Computed values

HSE06 hybrid DFT predicts that an N vacancy with 2 F atoms added near the interface between SiO2 and GaN(1-100) (z = 0.5 Å into GaN, with z = 0 at interface 1) (remark: one site in one model; one charge is only metastable; this method missed its lab check) has a trap energy E_T − E_V for the +1/0 transition, with respect to the GaN valence band of 3.36 eV.